First-principles data

crystal	symmetry	case	expt.	theory	remark	effective mass of electrons [m₀]
PbGa<sub>2</sub>CdO<sub>6</sub>	R-3	P = 3 GPa	-	DFT-PBEsol	-	0.22
Ba3HfTi2O9	P4mm	-	-	RPBE	-	0.68
ordered ZrS<sub>1.5</sub>Se<sub>0.5</sub>	P3m1	-	-	PBE+D3(BJ)	-	0.55
MoSSe	P3m1	biaxially strained by +1.5% in the (0001) plane	-	DFT (LDA)	-	0.59
rhombohedral BaTiO3	R3m	-	BaTiO3 (phase not stated): electron mass = 10 m_e (smallest effective mass, slightly oxygen-deficient)	DFT-PBEsol	doubtful	0.91
SnHfPb<sub>2</sub>O<sub>6</sub>	P4/mmm	-	-	RPBE	-	0.34
TaBiSr<sub>2</sub>O<sub>6</sub>	Pmm2	-	-	rVV10	doubtful	0.92
ordered Sc<sub>0.5</sub>In<sub>0.25</sub>Ga<sub>0.25</sub>N	I4/mmm	biaxially strained by +1.5% in the (001) plane	-	DFT-PBE	doubtful: the gap is so narrow that the bands may be inverted	0.19
HfSc<sub>2</sub>O<sub>5</sub>	Cmc2<sub>1</sub>	uniaxial [100] strain of -1.2%	-	DFT-PBEsol	-	1.71
TaAlCa<sub>2</sub>O<sub>6</sub>	I4/m	P = 12 GPa	-	RPBE	-	1.26
Si<sub>3</sub>GeN<sub>4</sub>SeO	P1	-	-	PBE+D3(BJ)	-	0.71
HfSi<sub>4</sub>C<sub>5</sub>	P3m1	-	-	DFT-PBEsol	-	0.66